First-principles data

We ran r²SCAN+rVV10+SOC on ZnIn2GeN4 [I-42m, No. 121] and found that its calculated bandgap is 0.77 eV.
We ran r²SCAN+SOC on In8SnPb [C2/m, No. 12] (-1.6% (010) biaxial strain) and found that its calculated bandgap is 0.00 eV.
When Ta2WCN2 [Cm] is calculated with DFT (r2SCAN), the atomic volume is 10.7 Å³/atom.
When Cs5F4Cl [C2/m] is calculated with AM05, the atomic volume is 30.1 Å³/atom.